DFT results

r2SCAN+rVV10 predicts that FeMnTe4 [P2/m] has a mean Bader basin volume (Mn) of 12.4 Å³, a mean Bader basin volume (Fe) of 12.4 Å³ and a mean Bader basin volume (Te) of 31.9 Å³. r2SCAN meta-GGA predicts that La6Mg23Te [Fm-3m] has a mean Bader basin volume (La) of 29.9 Å³, a mean Bader basin volume (Mg) of 24.9 Å³ and a mean Bader basin volume (Te) of 40.8 Å³. r2SCAN meta-GGA predicts that HfTiZr [P63/mmc] has a mean Bader basin volume (Hf) of 21.2 Å³, a mean Bader basin volume (Zr) of 22.8 Å³ and a mean Bader basin volume (Ti) of 18.5 Å³. r2SCAN meta-GGA predicts that BaRh2BiSb [P21/m] has a mean Bader basin volume (Ba) of 25.3 Å³, a mean Bader basin volume (Rh) of 22.4 Å³, a mean Bader basin volume (Bi) of 25.9 Å³ and a mean Bader basin volume (Sb) of 24.5 Å³. r2SCAN meta-GGA predicts that Ag2GeHgS4 [I-42m] has a mean Bader basin volume (Ag) of 22.1 Å³, a mean Bader basin volume (Hg) of 25.0 Å³, a mean Bader basin volume (Ge) of 13.3 Å³ and a mean Bader basin volume (S) of 25.7 Å³. r2SCAN meta-GGA gives CrGa3Ti4 [I4/mmm] a mean Bader basin volume (Ti) of 11.4 Å³, a mean Bader basin volume (Cr) of 16.5 Å³ and a mean Bader basin volume (Ga) of 19.3 Å³. r2SCAN+rVV10 gives AcCdKSe3 [P21/m] a mean Bader basin volume (K) of 22.6 Å³, a mean Bader basin volume (Cd) of 21.0 Å³, a mean Bader basin volume (Ac) of 26.0 Å³ and a mean Bader basin volume (Se) of 41.2 Å³. r2SCAN meta-GGA predicts that Ce2O6RaSr [P21/m] has a mean Bader basin volume (Ra) of 26.3 Å³, a mean Bader basin volume (Sr) of 18.4 Å³, a mean Bader basin volume (Ce) of 15.5 Å³ and a mean Bader basin volume (O) of 15.6 Å³. r2SCAN meta-GGA gives CSi2SrW2 [P4/mmm] a mean Bader basin volume (Sr) of 16.6 Å³, a mean Bader basin volume (W) of 16.2 Å³, a mean Bader basin volume (Si) of 19.3 Å³ and a mean Bader basin volume (C) of 11.5 Å³. r2SCAN meta-GGA predicts that Ni12Sn3As [P4/mmm] has a mean Bader basin volume (Ni) of 11.4 Å³, a mean Bader basin volume (Sn) of 14.7 Å³ and a mean Bader basin volume (As) of 14.1 Å³. r2SCAN meta-GGA gives BeMgS2 [Cm] a mean Bader basin volume (Mg) of 6.2 Å³, a mean Bader basin volume (Be) of 2.1 Å³ and a mean Bader basin volume (S) of 32.3 Å³. r2SCAN meta-GGA predicts that AuOScY2 [P4/mmm] has a mean Bader basin volume (Y) of 15.9 Å³, a mean Bader basin volume (Sc) of 12.9 Å³, a mean Bader basin volume (Au) of 39.8 Å³ and a mean Bader basin volume (O) of 12.2 Å³. r2SCAN meta-GGA predicts that GeP2Sc4 [Cmcm] has a mean Bader basin volume (Sc) of 12.6 Å³, a mean Bader basin volume (Ge) of 34.8 Å³ and a mean Bader basin volume (P) of 28.9 Å³. r2SCAN meta-GGA predicts that Sr3YB24 [Pmmm] has a mean Bader basin volume (Sr) of 16.5 Å³, a mean Bader basin volume (Y) of 15.4 Å³ and a mean Bader basin volume (B) of 9.3 Å³. r2SCAN meta-GGA gives Tb2ReB6 [Pbam] a mean Bader basin volume (Tb) of 13.9 Å³, a mean Bader basin volume (Re) of 15.4 Å³ and a mean Bader basin volume (B) of 9.2 Å³. r2SCAN+rVV10 gives SnTe5 [P2/m] a mean Bader basin volume (Sn) of 24.4 Å³ and a mean Bader basin volume (Te) of 33.7 Å³.